First-principles data

1. zinc-blende BN, B_N defect, charge +1, spin 1/2, about Cs symmetry, nucleus: B with 3 N at 1.52 to 1.58 Å and 1 B at 1.61 Å, 1.61 Å from the atom with the most spin, mean of 2 alike: DFT-HSE06 (remark: the ground state is unsure) e²qQ/h for ¹¹B -1.46 MHz, ηQ 0.47, atomic spin population (Voronoi partitioning) 0.044 electrons, atomic s spin population ρs (PAW sphere) 0.003 electrons, l = 1 component of the spin population in the atom's PAW sphere 0.029 electrons